Computed values

DFT (PBEsol) gives 1L-NbOCl2 in the NbOI2-type phase (at +4% strain along the metal-oxygen chain axis with the other axis held, in a form with the cell's two metals shifted opposite ways, on the polar form's lattice) (remark: not checked against measurements) an energy relative to the polar form of 25.88 meV per 8-atom cell.